Simulation summary

triclinic CuWO4 (P-1)
functional: DFT-r2SCAN
specific heat c$_v$ at 298 K: 0.355 J/g·K

Ba2Cu(BO3)2 (C2/m)
functional: DFT-r2SCAN
specific heat c$_v$ at 298 K: 0.418 J/g·K

spinel CaY$_2$S$_4$
functional: r2SCAN+rVV10
specific heat c$_v$ at 298 K: 0.463 J/g·K

Cs2NaAsO4 (P2_1/m)
functional: DFT-r2SCAN
specific heat c$_v$ at 298 K: 0.384 J/g·K

AuRhO$_2$ (P6$_3$/mmc)
functional: DFT-r2SCAN
specific heat c$_v$ at 298 K: 0.228 J/g·K

YLF (LiYF$_4$)
functional: DFT-r2SCAN
specific heat c$_v$ at 298 K: 0.727 J/g·K

BaSrS$_2$ (R-3m)
functional: r2SCAN+rVV10
specific heat c$_v$ at 298 K: 0.329 J/g·K

Ca$_3$P$_4$ (Fdd2)
functional: DFT-r2SCAN
specific heat c$_v$ at 298 K: 0.648 J/g·K

Mg$_3$N$_2$ (Ia-3)
functional: DFT-r2SCAN
specific heat c$_v$ at 298 K: 0.912 J/g·K

cubic Zn$_2$Ti$_3$O$_8$
functional: DFT-r2SCAN
specific heat c$_v$ at 298 K: 0.600 J/g·K

CdGa$_4$P$_4$S (R3m)
functional: DFT-r2SCAN
specific heat c$_v$ at 298 K: 0.402 J/g·K

Ba6Te3SeS2 (C2/m)
functional: r2SCAN+rVV10
specific heat c$_v$ at 298 K: 0.217 J/g·K